Ag in place of one Si atom in the top plane of the Si-terminated Mo3Si(110) surface; rev-vdW-DF2 (remark: this method missed its lab check on pure metals); substitution energy of Ag for Si relative to bulk Ag and bulk Si 1.74 eV; energy of the impurity at this site relative to the same kind of site 3.2 Å deep (negative means more stable here) -0.73 eV
a-InGaO (In:Ga = 3:1), In atom (bonded to 5 O at 2.09 to 2.20 Å), pristine structure from quench run 3; LAK on r2SCAN geometries (remark: such values missed their lab check, which had only other elements; a learned potential made the glass; the sign means little, as η is near 1); quadrupole coupling constant C_Q of ¹¹⁵In 102 MHz
O vacancy with added S near the amorphous Al2O3/amorphous InGaZn4O7 interface, 0.1 Å into the a-Al2O3 from interface 1; hybrid DFT (HSE06) (remark: one site in one model; the glass itself may hold the carrier; the defect moves or rebonds away from this site; includes a wider rearrangement of the stack; its depth differs with its charge; this method missed its lab check); thermodynamic transition level ε(+2/0) relative to the valence band maximum of amorphous InGaZn4O7 1.53 eV
magnesia (MgO) (Fm-3m, no. 225), Sn_Mg, neutral point defects, number density 1·10²⁰ cm⁻³; PBEsol (partly with r2SCAN force constants) + T-matrix and Boltzmann transport (remark: the same calculation in r2SCAN missed its lab check); LTC at 300 K with the defect modelled solely by its mass difference ΔM 43.9 W/mK; phonon thermal conductivity at 300 K with defect-induced force-constant changes but no mass difference 40.6 W/mK